At the DFT (LDA) level, MgB$_2$GeN$_4$ (I$\bar{4}$2m) shows a mean clamped-ion dielectric constant of 5.235, a direction-averaged n(0) of 2.288 and a refractive index difference n$_e$ − n$_o$ of 0.087.

According to DFT-r2SCAN, AlLuYLaO$_6$ (R3) has a theoretical density of 7.018 g cm⁻³, an average nearest-neighbor distance ⟨d$_{NN}$⟩ of 2.028 angstrom, a unit-cell parameter a of 5.645 angstrom, a lattice constant c of 13.52 angstrom, a mean nearest-neighbour (NN) distance of yttrium for a coordination number of 6 of 2.342 angstrom and a mean nearest-neighbour (NN) distance of lanthanum for a coordination number of 6 of 2.581 angstrom.

At the DFT-r2SCAN level, bismuth tungstate (Aea2) (-2.25% uniaxial strain along [010], other dimensions held) shows an E$_{strained}$ − E$_{unstrained}$ of 2.432 meV/atom and a σ$_{uniaxial}$ (tensile > 0) of -2.547 GPa.

At the SCAN+rVV10 level, hafnium niobium arsenide (Hf$_2$NbAs) (P4/mmm) shows a cell volume per atom of 18.3 Å³ per atom.